formula  system  functional  remark  result
aqueous cleavage of the B-O bond of [B(OH)F2-OSiH3]⁻ (a cluster model of borosilicate glass) by acid hydrolysis with H3O⁺  dissociative reaction path, 1 M etchant, 3 added explicit waters  ωB97M-V/C-PCM//B3LYP-D4  this method missed its lab check; rough, as its top isn't a saddle  Δ‡G at 25 °C (greatest increase from the reactants or any preceding local minimum) 44.5 kJ/mol; log10(k_Eyring/s⁻¹) per bond at 25 °C with 1 mol/L etchant 5.0
amorphous Si40O40N18C10H14 cell representing SiOCN with 11 at.% H  reaction Si-N + H2O → Si-OH + H-N of one molecule with one Si-N bond, one reaction site picked for a low-lying product, bond length 1.75 Å, first shell of the attacked Si: 2 O and 2 N, of the leaving N: 3 Si at 125° and 126° to the bond  PBE0-D3(BJ) on r2SCAN+rVV10 geometries  barely checked against measurements; the glass is a bond-switching model; probably about 0.2 eV too low, to judge by coupled cluster on molecules  transition state energy ETS (referenced to the free gas and pristine glass) 1.11 eV; activation barrier ΔE‡ referenced to the molecule's most stable precursor state at the bond 1.75 eV
amorphous indium gallium zinc oxide with an atomic ratio of In:Ga:Zn = 1:3:6  In atom (with a share of the trapped electrons; neighbours O at 2.17, 2.17, 2.18 and 2.35 Å; nearest metal Zn at 2.91 Å; 5.68 Å from the defect) at interstitial H (charge -1; as a hydroxyl; nearest metals Ga at 2.3 Å, Zn at 2.4 Å, Zn at 2.7 Å, Zn at 2.8 Å and In at 3.0 Å)  LAK ΔSCF on r2SCAN geometries  not checked against measurements; a learned potential made the glass; metals trap two of the electrons, and in HSE06 such forms are almost never as stable as charge +1; without the cell's charged background, about 0.2 eV higher per unit of positive charge  In 3d chemical shift in binding energy, referenced to the average of all In sites in the defect-free film -0.61 eV
amorphous InGaZnO4 generated with a cooling rate of 3 K/ps  Ga atom (bonded to 4 O at 1.79 to 1.98 Å), defect-free, melt-quenched sample 4  LAK on r2SCAN geometries  such values missed their lab check; a learned potential made the glass  ⁷¹Ga quadrupolar coupling constant C_Q 34.8 MHz
corundum (aluminum(III) oxide)  aluminum-site arsenic (AsAl), 1E20 defects/cc, defect charge +2, free-carrier scattering off  PBEsol (partly with r2SCAN force constants) + T-matrix and Boltzmann transport  the same calculation in r2SCAN missed its lab check on dopants that give free carriers  average phonon-defect relaxation rate 1/τ at 2 THz, mass mismatch only 0.30 ns⁻¹; average phonon-defect relaxation rate 1/τ at 3 THz, mass mismatch only 2.1 ns⁻¹; average phonon-defect relaxation rate 1/τ at 4 THz, mass mismatch only 11 ns⁻¹; average phonon-defect relaxation rate 1/τ at 6 THz, mass mismatch only 150 ns⁻¹; average phonon-defect relaxation rate 1/τ at 8 THz, mass mismatch only 77 ns⁻¹; average phonon-defect relaxation rate 1/τ at 12 THz, mass mismatch only 36 ns⁻¹
a 5-atom Pt cluster on Ru(0001)  lowest flat-lying form  r2SCAN+rVV10  -  smallest Pt-Pt separation within the cluster 2.65 Å; closest contact with a surface Ru atom 2.56 Å; total Bader charge of the cluster -1.41 e; cluster net spin magnetic moment from Hirshfeld analysis 0.0 Bohr magnetons; cluster–substrate binding energy excluding the relaxation of the detached cluster (positive = bound) 16.18 eV
an isolated pair of neutral Xe and Hf atoms  lowest electronic state found, head-on collision, by centre-of-mass energy  scalar-relativistic Hartree-Fock  not checked against measurements; lacks spin-orbit coupling, which matters here  closest-approach distance at 1 eV 2.899 Å; closest-approach distance at 3 eV 2.417 Å; closest-approach distance at 10 eV 2.005 Å; closest-approach distance at 30 eV 1.660 Å; closest-approach distance at 100 eV 1.304 Å
first transition state in the aqueous oxidation of the Ga-N bond of Ga(OH)2(H2O)-NH2 (a cluster model of GaN) by H2O2  3 further explicit waters, etchant at 1 mol/L, multistep oxidation; at this point: Ga-O forms and 2 H transfers  ωB97M-V/SMD//B3LYP-D4  -  Ga(central)–N(leaving) Wiberg index 0.41; IAO atomic charge at the Ga centre 1.30 e; leaving N atom charge (IAO) -0.77 e; Ga-O Wiberg bond order (forming bond) 0.35
the reaction Al(N(CH3)2)3Cl* → Al(N(CH3)2)2Cl* + N(CH3)2* on Al-terminated γ-TiAl(110)  -  optB88-vdW//rev-vdW-DF2  this method puts whole depositions too far uphill  ΔrE for separately adsorbed species -0.46 eV
rearranged bare (010) surface of β-Ga2O3 after fluorine replaces 0.7 oxygen atoms per square nanometer in a ratio of 2 F to one O  surface unit cell of 1.37 nm²  r2SCAN+rVV10  a rebuilt layer, which a real surface needn't reach; from a provisional projection  initial-state average ICOHP of the back bonds to O left unbroken, for surface Ga that gains 1 added F neighbors -4.80 eV; back-bond strength as mean ICOHP after modification, intact Ga–O bonds of surface Ga bonded to 1 added F -5.28 eV
indium monophosphide  phosphorus-site vacancy (VP), minimum-energy configuration at every charge state  r²SCAN  -  relaxation volume (charge state +1, electron reservoir at the VBM) -8.5 Å3; Ω_rel for q = +1 with EF at the conduction-band minimum 5.2 Å3; minimum dE_f/dε over defect orientations for biaxial tensile strain in the (001) plane, q = +1, EF at the VBM 19 meV/%; max. slope of formation energy vs. (001) biaxial tensile strain across orientational variants of the defect, q = +1, EF = VBM 60 meV/%; minimum ∂E_form/∂ε over orientations, uniaxial tension along [110] with lateral relaxation, charge state +1, Fermi level at Ev -5 meV/%; upper limit over orientations of the formation energy vs. tensile strain slope, uniaxial stress along [110], charge +1, Fermi energy at the valence band edge 65 meV/%
In-deficient site (V_In) with added H close to the a-HfO2/a-In3GaZn2O8 interface  3.2 Å into the a-In3GaZn2O8 from interface 1  r²SCAN  one site in one model; one charge is only metastable; the glass itself may hold the carrier; includes a wider rearrangement of the stack; the same calculation in HSE06 missed its lab check  (+2/+1) charge transition level above the a-In3GaZn2O8 VBM -0.07 eV; (+1/0) charge transition level above the a-In3GaZn2O8 VBM -0.26 eV
a Si vacancy near the interface of SiO2 on 4H-SiC(11-20)  6.8 Å into the 4H-SiC from interface 2, at a site bonded to 4 C  HSE  one site in one model; this method missed its lab check  vertical -2-to--3 level measured from the valence band maximum of 4H-SiC 3.10 eV; lattice relaxation energy following the vertical -2 → -3 transition 0.36 eV; vertical -3-to--2 level measured from the valence band maximum of 4H-SiC 2.39 eV; lattice relaxation energy following the vertical -3 → -2 transition 0.35 eV; mass-weighted structural difference between the equilibrium geometries in charge states -2 and -3 0.9 amu^½ Å
amorphous In-Ga mixed oxide with a molar In-to-Ga ratio of 1:2  O atom (bonded to 2 In and 1 Ga; 3.06 Å from the defect) at interstitial H (charge -1; as H on metal; nearest metals Ga at 1.5 Å, Ga at 2.2 Å, Ga at 2.8 Å, Ga at 3.1 Å and Ga at 3.7 Å)  HSE06 on r2SCAN geometries  such values missed their lab check; a learned potential made the glass; usually not the lowest form at this charge; includes a lasting rearrangement of the glass  ¹⁷O quadrupole coupling constant (C_Q) 5.60 MHz
am-SiO2 with a surface OH concentration of 4.1 per nm²  C atom (in C2F3O2; bonded to 2 O and C) of the adsorbed product of the step OH* + CF3COOH → O2CCF3* + H2O, coverage 0.69 × 10¹⁴ cm⁻²  r2SCAN ΔSCF on r2SCAN+rVV10 geometries  its lab check passed, but had no case like this; one small patch, and a learned potential made the glass; the surface is metastable, as it has a lower form; the product may have lower forms; less sure, as electrons probably drifted into a level that the hole pulls down  C 1s core-electron binding energy (CEBE) from the adsorbate-free substrate's vacuum level on a scale anchored to one measured line 295.84 eV
N2H4* on Rh(111) at an acac precoverage of 1.9 nm⁻²  1.57 nm² cell, acac: acetylacetonate  optB88-vdW//rev-vdW-DF2  the same calculation in rev-vdW-DF2 missed its lab check on clean surfaces; the clean surface's cell may differ in width  change in adsorption energy relative to the clean surface (positive = weaker binding) -0.54 eV